| Crystal | Space group | Method | Computed minimum direct band gap [eV] | Computed band gap with SOC [eV] | Computed minimum direct band gap with spin-orbit coupling [eV] |
|---|---|---|---|---|---|
| H$_3$O$_7$UV | P2$_1$/c, no. 14 | HSE06 hybrid DFT | 3.92 | 3.69 | 3.69 |